First-principles data

At the rev-vdW-DF2 level, the reaction CH2CHCHCHO* → CH2CHCHCO* + H* on Ru(0001) (remark: not checked against measurements) shows a reaction energy relative to isolated adsorbed species, without coadsorbate interactions of -0.34 eV.